Calculated properties

## C<sub>3</sub>H<sub>10</sub>NI in P2<sub>1</sub>/m
r²SCAN+rVV10 results
effective hole mass parallel to b: 2.6 m₀
m<sub>h</sub>* (⊥ bc plane): 13 m₀
hole mass parallel to the c-axis: 36 m₀

## K<sub>2</sub>PdO<sub>2</sub> in Immm
r²SCAN results
average Bader volume of K: 17.5 Å³
average Bader volume of Pd: 17.7 Å³
average Bader volume of O: 13.9 Å³